Computed values

According to collision-limit rate theory on r²SCAN-D4//ωB97X-D3(BJ), InH2Cl + BH3 → InH3 + BH2Cl (gas-phase ligand exchange) (remark: not checked against measurements; no saddle was found, and the real rate may be far lower) has a log10 rate constant (upper bound, cm3 molecule-1 s-1, 100 °C, high-P limit) of -12.9, a log10 rate constant (upper bound, cm3 molecule-1 s-1, 200 °C, high-P limit) of -12.2, a log10 rate constant (upper bound, cm3 molecule-1 s-1, 300 °C, high-P limit) of -11.7 and a log10 rate constant (upper bound, cm3 molecule-1 s-1, 400 °C, high-P limit) of -11.3.

At the collision-limit rate theory on r²SCAN-D4//ωB97X-D3(BJ) level, TiH3F + AlH3 → TiH4 + AlH2F (gas-phase ligand exchange) (remark: not checked against measurements; no saddle was found, and the real rate may be far lower; the pair may be trapped as a complex) shows a log10 rate constant (upper bound, cm3 molecule-1 s-1, 100 °C, high-P limit) of -18.5, a log10 rate constant (upper bound, cm3 molecule-1 s-1, 200 °C, high-P limit) of -16.5, a log10 rate constant (upper bound, cm3 molecule-1 s-1, 300 °C, high-P limit) of -15.2 and a log10 rate constant (upper bound, cm3 molecule-1 s-1, 400 °C, high-P limit) of -14.3.

According to collision-limit rate theory on ωB97M-V//ωB97X-D3(BJ), AlHF2 + BH3 → AlH2F + BH2F (gas-phase ligand exchange) (remark: not checked against measurements; no saddle was found, and the real rate may be far lower; the pair may be trapped as a complex) has a log10 rate constant (upper bound, cm3 molecule-1 s-1, 100 °C, high-P limit) of -13.6, a log10 rate constant (upper bound, cm3 molecule-1 s-1, 200 °C, high-P limit) of -12.5, a log10 rate constant (upper bound, cm3 molecule-1 s-1, 300 °C, high-P limit) of -11.8 and a log10 rate constant (upper bound, cm3 molecule-1 s-1, 400 °C, high-P limit) of -11.3.

According to collision-limit rate theory on ωB97M-V//ωB97X-D3(BJ), the gas-phase ligand exchange TiHCpCl2 + AlH3 → TiH2CpCl + AlH2Cl (remark: not checked against measurements; no saddle was found, and the real rate may be far lower; the pair may be trapped as a complex) has a log10 rate constant (upper bound, cm3 molecule-1 s-1, 100 °C, high-P limit) of -11.6, a log10 rate constant (upper bound, cm3 molecule-1 s-1, 200 °C, high-P limit) of -10.9, a log10 rate constant (upper bound, cm3 molecule-1 s-1, 300 °C, high-P limit) of -10.4 and a log10 rate constant (upper bound, cm3 molecule-1 s-1, 400 °C, high-P limit) of -10.1.

According to collision theory for hard spheres 5 Å across, Al(N(CH3)2)3(g) + HBr(g) → Al(N(CH3)2)2Br(g) + HN(CH3)2(g) (remark: not checked against measurements; no saddle was found, and the real rate may be far lower; the pair may be trapped as a complex) has a log10 rate constant (upper bound, cm3 molecule-1 s-1, 100 °C, high-P limit) of -9.5, a log10 rate constant (upper bound, cm3 molecule-1 s-1, 200 °C, high-P limit) of -9.5, a log10 rate constant (upper bound, cm3 molecule-1 s-1, 300 °C, high-P limit) of -9.4 and a log10 rate constant (upper bound, cm3 molecule-1 s-1, 400 °C, high-P limit) of -9.4.

At the collision-limit rate theory on ωB97M-V//ωB97X-D3(BJ) level, ZrH3F + SiH4 → ZrH4 + SiH3F (gas-phase ligand exchange) (remark: not checked against measurements; no saddle was found, and the real rate may be far lower) shows a log10 rate constant (upper bound, cm3 molecule-1 s-1, 100 °C, high-P limit) of -27.1, a log10 rate constant (upper bound, cm3 molecule-1 s-1, 200 °C, high-P limit) of -23.3, a log10 rate constant (upper bound, cm3 molecule-1 s-1, 300 °C, high-P limit) of -20.8 and a log10 rate constant (upper bound, cm3 molecule-1 s-1, 400 °C, high-P limit) of -19.1.

At the collision-limit rate theory on ωB97M-V//ωB97X-D3(BJ) level, the gas-phase protolysis Cu(P(CH3)3)(acac) + N2H4 → Cu(P(CH3)3)(NH2NH) + Hacac (Hacac: acetylacetone (enol), acac: acetylacetonate) (remark: this method missed its lab check on rates; no saddle was found, and the real rate may be far lower) shows a log10 rate constant (upper bound, cm3 molecule-1 s-1, 100 °C, high-P limit) of -24.4, a log10 rate constant (upper bound, cm3 molecule-1 s-1, 200 °C, high-P limit) of -20.9, a log10 rate constant (upper bound, cm3 molecule-1 s-1, 300 °C, high-P limit) of -18.7 and a log10 rate constant (upper bound, cm3 molecule-1 s-1, 400 °C, high-P limit) of -17.0.

According to collision-limit rate theory on r²SCAN-D4//ωB97X-D3(BJ), the gas-phase protolysis Ir(acac)(CO)2 + (CH3)3CNH2 → Ir((CH3)3CNH)(CO)2 + Hacac (Hacac: acetylacetone (enol), acac: acetylacetonate) (remark: the same calculation in ωB97M-V missed its lab check on rates; no saddle was found, and the real rate may be far lower) has a log10 rate constant (upper bound, cm3 molecule-1 s-1, 100 °C, high-P limit) of -24.7, a log10 rate constant (upper bound, cm3 molecule-1 s-1, 200 °C, high-P limit) of -21.3, a log10 rate constant (upper bound, cm3 molecule-1 s-1, 300 °C, high-P limit) of -19.0 and a log10 rate constant (upper bound, cm3 molecule-1 s-1, 400 °C, high-P limit) of -17.5.

According to collision-limit rate theory on PW6B95-D3(BJ)//ωB97X-D3(BJ), the gas-phase protolysis Cu(acac)2 + CH3CH(CH3)OH → Cu(CH3CH(CH3)O)(acac) + Hacac (Hacac: acetylacetone (enol), acac: acetylacetonate) (remark: the same calculation in ωB97M-V missed its lab check on rates; no saddle was found, and the real rate may be far lower) has a log10 rate constant (upper bound, cm3 molecule-1 s-1, 100 °C, high-P limit) of -21.9, a log10 rate constant (upper bound, cm3 molecule-1 s-1, 200 °C, high-P limit) of -19.0, a log10 rate constant (upper bound, cm3 molecule-1 s-1, 300 °C, high-P limit) of -17.2 and a log10 rate constant (upper bound, cm3 molecule-1 s-1, 400 °C, high-P limit) of -15.9.

According to collision-limit rate theory on PW6B95-D3(BJ)//ωB97X-D3(BJ), the gas-phase protolysis Ti(NH2)F3 + NH3 → Ti(NH2)2F2 + HF (remark: the same calculation in ωB97M-V missed its lab check on rates; no saddle was found, and the real rate may be far lower) has a log10 rate constant (upper bound, cm3 molecule-1 s-1, 100 °C, high-P limit) of -23.4, a log10 rate constant (upper bound, cm3 molecule-1 s-1, 200 °C, high-P limit) of -20.4, a log10 rate constant (upper bound, cm3 molecule-1 s-1, 300 °C, high-P limit) of -18.4 and a log10 rate constant (upper bound, cm3 molecule-1 s-1, 400 °C, high-P limit) of -16.9.

At the collision-limit rate theory on PW6B95-D3(BJ)//ωB97X-D3(BJ) level, AlH(C2H5)(CH3) + Zn(C2H5)2 → AlH(C2H5)2 + Zn(C2H5)(CH3) (gas-phase ligand exchange) (remark: not checked against measurements; no saddle was found, and the real rate may be far lower) shows a log10 rate constant (upper bound, cm3 molecule-1 s-1, 100 °C, high-P limit) of -9.8, a log10 rate constant (upper bound, cm3 molecule-1 s-1, 200 °C, high-P limit) of -9.8, a log10 rate constant (upper bound, cm3 molecule-1 s-1, 300 °C, high-P limit) of -9.8 and a log10 rate constant (upper bound, cm3 molecule-1 s-1, 400 °C, high-P limit) of -9.7.

At the collision theory for hard spheres 5 Å across level, the gas-phase protolysis Sc(Me-amd)3 + HCl → Sc(Me-amd)2Cl + HMe-amd (HMe-amd: N,N'-dimethylacetamidine, Me-amd: N,N'-dimethylacetamidinate) (remark: not checked against measurements; no saddle was found, and the real rate may be far lower) shows a log10 rate constant (upper bound, cm3 molecule-1 s-1, 100 °C, high-P limit) of -9.4, a log10 rate constant (upper bound, cm3 molecule-1 s-1, 200 °C, high-P limit) of -9.4, a log10 rate constant (upper bound, cm3 molecule-1 s-1, 300 °C, high-P limit) of -9.3 and a log10 rate constant (upper bound, cm3 molecule-1 s-1, 400 °C, high-P limit) of -9.3.